* B3N2P (space group I-4m2, tetragonal): r2SCAN (remark: doubtful) directional harmonic mean hole mass ⟨1/m_h*⟩⁻¹ 0.284 mₑ
* Sr2Lu2Cu2SeS5 (space group Cm): r2SCAN directional harmonic mean hole mass ⟨1/m_h*⟩⁻¹ 0.625 mₑ, maximum zone-centre vibrational frequency of the computational cell 303.8 cm-1, energy of mixing ΔE_mix (reference states: SrLuCuSe3 and SrLuCuS3, both in space group Cmcm) -1.947 meV per atom
* Lu4O4H3F (space group Pm, monoclinic): OFR2 directional harmonic mean hole mass ⟨1/m_h*⟩⁻¹ 0.854 mₑ
* BaMgS2O8 (space group P-3m1, trigonal): MS-B86bl (remark: doubtful) directional harmonic mean hole mass ⟨1/m_h*⟩⁻¹ 2.374 mₑ
* CaRuCdH6 (space group Cm): rev-vdW-DF2 (remark: doubtful) directional harmonic mean hole mass ⟨1/m_h*⟩⁻¹ 8.493 mₑ
* BaSn2Te3 (space group P-3m1, trigonal): r2SCAN directional harmonic mean hole mass ⟨1/m_h*⟩⁻¹ 0.201 mₑ
* YInSe3 (space group P21/m): rev-vdW-DF2 directional harmonic mean hole mass ⟨1/m_h*⟩⁻¹ 0.405 mₑ
* As4O2Se3S (space group P1, triclinic): rVV10 (remark: doubtful) directional harmonic mean hole mass ⟨1/m_h*⟩⁻¹ 0.318 mₑ
* Zn2AlGa3O8 (space group R-3m, rhombohedral): r2SCAN (remark: doubtful) directional harmonic mean hole mass ⟨1/m_h*⟩⁻¹ 1.808 mₑ
* Li2InYSe4 (space group P2/m): r2SCAN directional harmonic mean hole mass ⟨1/m_h*⟩⁻¹ 0.578 mₑ
* Ag3Al2GaO6 (space group C2/m, monoclinic): TASK (remark: doubtful) directional harmonic mean hole mass ⟨1/m_h*⟩⁻¹ 0.948 mₑ
* Sr4MgO5 (space group I4/mmm, tetragonal): MGGAC directional harmonic mean hole mass ⟨1/m_h*⟩⁻¹ 1.151 mₑ
* BaTiP2S8 (space group P-3): r2SCAN directional harmonic mean hole mass ⟨1/m_h*⟩⁻¹ 1.056 mₑ
* CaAg2SiS4 (space group I-42m, tetragonal): r2SCAN directional harmonic mean hole mass ⟨1/m_h*⟩⁻¹ 0.675 mₑ
* Na2HgSnSe2S2 (space group C2, monoclinic): N12 directional harmonic mean hole mass ⟨1/m_h*⟩⁻¹ 0.615 mₑ
* GeAl2O4 (space group Ama2): r2SCAN+rVV10 directional harmonic mean hole mass ⟨1/m_h*⟩⁻¹ 2.151 mₑ
* Mg4SnSiO8 (space group P3m1, trigonal): TASK directional harmonic mean hole mass ⟨1/m_h*⟩⁻¹ 4.417 mₑ
* Ba2PbSrO4 (space group P4/mmm, tetragonal): HSE03 directional harmonic mean hole mass ⟨1/m_h*⟩⁻¹ 0.214 mₑ
* B2NP (space group P3m1, trigonal): r2SCAN directional harmonic mean hole mass ⟨1/m_h*⟩⁻¹ 0.313 mₑ
* CaS2O6 (space group R3, rhombohedral): rVV10 (remark: doubtful) directional harmonic mean hole mass ⟨1/m_h*⟩⁻¹ 1.986 mₑ
* ScSi2NbO8 (space group I-4m2, tetragonal): TM directional harmonic mean hole mass ⟨1/m_h*⟩⁻¹ 2.429 mₑ
* Al4CSO3 (space group Cmc21, orthorhombic): r2SCAN (remark: doubtful) directional harmonic mean hole mass ⟨1/m_h*⟩⁻¹ 2.652 mₑ
* Mg5ZnS2Te4 (space group P3m1, trigonal): r2SCAN+SOC directional harmonic mean hole mass ⟨1/m_h*⟩⁻¹ 0.430 mₑ
* Be2ZnCdSe4 (space group Pc, monoclinic): r2SCAN directional harmonic mean hole mass ⟨1/m_h*⟩⁻¹ 0.435 mₑ, maximum zone-centre vibrational frequency of the computational cell 504.4 cm-1, energy of mixing ΔE_mix (reference states: BeZnSe2 and BeCdSe2, both in space group Pna21) 6.328 meV per atom